Calculated properties

When the initial uptake of (1-ethyl-1,4-cyclohexadiene)(ethylbenzene)ruthenium after the inhibitor acetylacetone (enol) (100 Pa; a full layer wherever it stays) on bare TiN(100) versus amorphous Si3N4 with 4.3 NH2 and 4.3 NH per nm² (precursor at 10 Pa) is calculated with transition-state theory on r²SCAN+rVV10 (no better than guessing on published processes) (remark: this method missed its lab check on sticking probabilities; first steps on ideal surfaces, not a film's selectivity; one patch of a glass that a learned potential made; the limits are for a further step that takes 1 s or no time; the slab has a lower form; this approach missed its lab check on selectivity; uptake on Si3N4 is rough; uptake on TiN(100) may be too low), the lower limit of lg(r_TiN(100)/r_Si3N4) at 150 °C is -43.5 and the upper end of the estimated range of log10 of the TiN(100)-to-Si3N4 uptake rate ratio at 150 °C is -41.2.